Calculated properties

1. amorphous Si3N4 with 4.3 NH2 and 4.3 NH per nm², etch step (*N)3Si(NH2) + HF(g) + HF(g) → (*N)2SiF(NH2) + *NH + HF(g) (HF breaking the Si-N back bond, with a second HF as the proton's relay), at a site where one Si atom starts bonded to N at 1.73, N at 1.73, N at 1.79, N at 1.79 Å, 1.16 nm² cell: rev-vdW-DF2//r²SCAN+rVV10 (remark: r2SCAN+rVV10 missed its lab check on barriers; a higher saddle may lie on the way; its edge-sharing tetrahedra may be unusually reactive; one patch of a glass that a learned potential made; one site of one small amorphous model; the saddle may be that of another motion; the surface is metastable, as it has a lower form) activation barrier (from the adsorbed state) 0.84 eV
2. calcium difluoride (Fm-3m), Nb_{Ca} defect: r²SCAN with HSE06 band edges highest stable charge 3 e, lowest stable charge -1 e
3. gas-phase dissociation CoH(iPr-amd) → CoH + iPr-amd, iPr-amd: N,N'-diisopropylacetamidinato: r²SCAN-D4//ωB97X-D3(BJ) (remark: not checked against measurements; the double hybrid and the other functionals disagree) bond dissociation energy at 0 K 3.46 eV
4. an adatom of Ca on free-standing monolayer 2H-WS2: HSE06 (remark: a shallow level, mostly set by the cell's size; depends on the cell's size; such values missed their lab check) transition level above valence band (+1/0) 1.83 eV, transition level below conduction band (+1/0) 0.54 eV, transition level relative to the vacuum level (+1/0) -4.29 eV
5. monoclinic zirconium(IV) oxide (P2₁/c), Tc_{Zr} defect, net spin 2 μB at charge -1 and 1 μB at charge -2: r²SCAN (remark: the spin is unsure; such barriers missed their lab check, and real ones can be far lower) classical capture barrier from the configuration-coordinate curves (electron capture at charge -1) 0.08 eV, Marcus capture barrier (electron capture at charge -1) 0.08 eV
6. reaction CO* → C* + O* on Si-terminated Mo3Si(110) precovered with 3.0 CO per nm², 1.35 nm² cell: rev-vdW-DF2 (remark: not checked against measurements) reaction energy (each species adsorbed separately) 0.53 eV
7. α-cristobalite SiO2(101) with 4.9 single silanols per nm², reaction O-Mn(iPr-amd)* + HCOOH → O-Mn(O2CH)* + HiPr-amd (co-reactant's ligand exchange; following O-H* + Mn(iPr-amd)2 → O-Mn(iPr-amd)* + HiPr-amd; the grafted Mn is bonded to one O and one OH of the surface; iPr-amd = N,N'-diisopropylacetamidinato), 1.63 nm² cell: r²SCAN+rVV10 length of the new Mn-O bond in the product 2.18 Å
8. gaseous Pt(HCOO)F5: PBE0-D3(BJ)//ωB97X-D3(BJ) (remark: the singlet is spin-contaminated, so the true gap may be twice this; strong spin-orbit coupling is left out) energy of the singlet relative to the triplet 7.2 kJ/mol